Calculated properties

Q: What does r2SCAN+rVV10 give for the band of the Si-H stretch of SiH bonded to three Si (the lower in wavenumber of 2 such; one mode per cell) at the reacting site after the step H2O(g) → OH* + H* (at two bonded surface atoms (bare Si and bare Si)) on otherwise H-covered Si(110) (1.3 nm² cell) (remark: the product may have lower forms)?
A: The mean bond length ⟨r⟩ of the stretching bonds is 1.503 Å and the longitudinal interatomic force constant (Cartesian IFC) of the bond is 15.0 eV/Å².

Task: estimate the LAK with a full core hole on r2SCAN geometries result for an O atom (neighbours Ga at 1.85 Å (which has 4 O), Zn at 1.93 Å (4 O), Zn at 1.96 Å (4 O); 3.1 Å from the defect) at an O vacancy (charge 0; the missing O was bonded to 4 Zn; nearest metals Zn at 1.6 Å, Zn at 1.7 Å, Zn at 1.9 Å, Zn at 2.4 Å and Zn at 3.1 Å) in amorphous oxide of Ga and Zn in the atomic ratio 1:5 (convolved with a 1 eV broadening function, energies calibrated on the observed peak of ZnO) (remark: such values missed their lab check; a learned potential made the glass).
Answer: O K-edge absorption onset at a cross section of 0.25 Mb 532.14 eV, centroid energy of the O K-edge absorption spectrum between 528 and 548 eV 538.51 eV, energy of the 1st of 2 peaks in the oxygen K-edge X-ray absorption spectrum 534.6 eV and absorption peak position E_peak at the O K edge (peak 2 of 2) 545.6 eV